Simulation summary

## lithium bismuthate (#12)
HSE06 hybrid DFT results
calculated least direct gap: 2.44 eV
measured: LiBiO3 (Pccn): optical gap 1.7 eV (diffuse reflectance)

## yttrium oxyiodide (#129)
HSE06+D3 results
formation energy: -2.99 eV/atom

## PdZr (#129)
r2SCAN meta-GGA results
density: 8.78 g/cm³
energy above competing phases: 69 meV/atom
cohesive energy: 5.51 eV/atom
states at Fermi level: 0.67 per eV per atom

## alpha-quartz-type gallium arsenate (#152)
G₀W₀@r2SCAN results
calculated band gap by G0W0: 6.63 eV